Computed values

## wurtzite GaN(0001) capacitor with shorted NiAl(110) electrodes, 8 cation planes in the film, lattice mismatch taken up by straining the CsCl-type NiAl, sharp-interface monodomain model
RPBE on r2SCAN+rVV10 geometries results
remark: not checked against measurements; a band edge is near the Fermi level in r2SCAN+rVV10, so carriers may spill into the film
internal electric field along the film normal (positive along the polarization): 4.3 MV/cm

## short-circuited Hf(0001)/HfO2(001)/Hf(0001) capacitor with a polar Pca2_1 film, 8 cation monolayers, misfit taken up by straining the hcp Hf, atomically abrupt interfaces, no domain walls, polarization referred to the cubic fluorite structure
r2SCAN+rVV10 results
remark: not checked against measurements; the electrode is strained by up to 5.6%
internal electric field along the film normal (positive along the polarization): 2.5 MV/cm

## BaTiO3(001) thin-film capacitor (polar tetragonal P4mm phase) with TiC(001) electrodes at zero bias (short circuit), 17 cation planes thick, ending in BaO, rock-salt TiC strained to fit the film, abrupt single-domain model
PBEsol on r2SCAN+rVV10 geometries results
remark: not checked against measurements; the electrode is strained by up to 8.2%; carriers spilled into the film in r2SCAN+rVV10, so barriers and fields reflect a pinned band edge, not the interface
internal electric field along the film normal (positive along the polarization): 0.7 MV/cm

## a shorted capacitor of polar (Pca21) Hf0.5Zr0.5O2 (001) between W(110) electrodes, 8 cation planes thick, ordered alloy, bcc W strained to fit the film, abrupt single-domain model, polarization counted from cubic fluorite, with 1/2 F added for each outermost cation at its top interface, polarized toward the top interface
LDA on r2SCAN+rVV10 geometries results
remark: not checked against measurements
internal electric field along the film normal (positive along the polarization): 1.2 MV/cm

## a shorted capacitor of wurtzite Al0.67Sc0.33N (0001) between W-ended WN(0001) electrodes, 8 cation planes thick, ordered alloy with zigzag chains of the rarer cation, NiAs-type WN strained to fit the film, abrupt single-domain model
r2SCAN+rVV10 results
remark: not checked against measurements
internal electric field along the film normal (positive along the polarization): 5.4 MV/cm

## short-circuited Mo(110)/Hf0.5Zr0.5O2(001)/Mo(110) capacitor with a polar Pca2_1 film, 8 cation layers thick, ordered alloy, bcc Mo strained to match the film, abrupt interfaces, single domain, polarization relative to cubic fluorite, 1/2 extra O per outermost cation at the top interface, P pointing toward that interface
TASK on r2SCAN+rVV10 geometries results
remark: not checked against measurements
internal electric field along the film normal (positive along the polarization): -0.5 MV/cm

## polar Pca2_1 ZrO2(001) slab between the Mo faces of two MoN(0001) electrodes shorted together, 8 cation layers thick, NiAs-type MoN strained to match the film, abrupt interfaces, single domain, polarization referenced to cubic fluorite
TASK on r2SCAN+rVV10 geometries results
remark: not checked against measurements; the electrode is strained by up to 7.6%
internal electric field along the film normal (positive along the polarization): 4.3 MV/cm

## (0001)-oriented wurtzite AlN between shorted (001)-oriented rhodium electrodes, 8 cation layers thick, fcc Rh strained to match the film, abrupt interfaces, single domain
PBEsol on r2SCAN+rVV10 geometries results
remark: not checked against measurements
internal electric field along the film normal (positive along the polarization): -0.4 MV/cm

## wurtzite-phase Al0.67Sc0.33N (0001) layer between two grounded Hf-terminated HfN (111) contacts, 8 cation planes in the film, cation-ordered with zigzag chains of the minority species, lattice mismatch taken up by straining the rock-salt HfN, sharp-interface monodomain model
TASK on r2SCAN+rVV10 geometries results
remark: not checked against measurements; a band edge is near the Fermi level in r2SCAN+rVV10, so carriers may spill into the film
internal electric field along the film normal (positive along the polarization): -2.7 MV/cm

## short-circuited Zr(0001)/wurtzite Al0.75Sc0.25N(0001)/Zr(0001) capacitor, film thickness 8 cation layers, ordered zigzag chains of the minor cation, hcp Zr constrained to the film's in-plane lattice, one domain
LDA on r2SCAN+rVV10 geometries results
remark: not checked against measurements; an interface reacted
internal electric field along the film normal (positive along the polarization): 4.6 MV/cm

## T-phase (P4mm) PbTiO3 (001) layer between two grounded Pt (001) contacts, film: 17 cation layers, termination: PbO, biaxial strain: -2%, electrodes: Pt (fcc) strained to the film, model: abrupt single-domain
LDA on r2SCAN+rVV10 geometries results
remark: not checked against measurements
internal electric field along the film normal (positive along the polarization): -1.7 MV/cm

## shorted Hf0.5Zr0.5O2 FeCAP (Pca21 phase, (001) orientation) with CoSi2(110) on both sides, t = 8 cation layers, ordered alloy, fluorite CoSi2 strain-matched to the film, abrupt monodomain model, P = 0 for cubic fluorite
LDA on r2SCAN+rVV10 geometries results
remark: not checked against measurements
internal electric field along the film normal (positive along the polarization): 0.6 MV/cm

## a shorted capacitor of tetragonal (P4mm) BaTiO3 (001) between Al(001) electrodes, 17 cation planes thick, ending in BaO, fcc Al strained to fit the film, abrupt single-domain model
PBEsol on r2SCAN+rVV10 geometries results
remark: not checked against measurements; an electrode reconstructed; sensitive to spin; carriers spilled into the film in r2SCAN+rVV10, so barriers and fields reflect a pinned band edge, not the interface; rough, as the potential in the film isn't linear
internal electric field along the film normal (positive along the polarization): 0.0 MV/cm

## a shorted capacitor of wurtzite AlN (0001) between MoO2-ended SrMoO3(001) electrodes, 8 cation planes thick, cubic perovskite SrMoO3 strained to fit the film, single domain
PBEsol on r2SCAN+rVV10 geometries results
remark: not checked against measurements; an electrode reconstructed; an interface reacted; sensitive to spin
internal electric field along the film normal (positive along the polarization): -6.9 MV/cm

## a shorted capacitor of wurtzite AlN (0001) between Pt(111) electrodes, 16 cation planes thick, fcc Pt strained to fit the film, abrupt single-domain model
LDA on r2SCAN+rVV10 geometries results
remark: not checked against measurements; an electrode reconstructed
internal electric field along the film normal (positive along the polarization): -0.1 MV/cm

## IrAl(001)/BaTiO3(001)/IrAl(001) capacitor (P4mm film, Ir-terminated electrodes) under short-circuit boundary conditions, 16 cation planes thick, ending in TiO2 below and BaO above, CsCl-type IrAl strained to fit the film, abrupt single-domain model, polarized away from the top interface
LDA on r2SCAN+rVV10 geometries results
remark: not checked against measurements; the electrode is strained by up to 6.2%; carriers spilled into the film in r2SCAN+rVV10, so barriers and fields reflect a pinned band edge, not the interface
internal electric field along the film normal (positive along the polarization): 0.3 MV/cm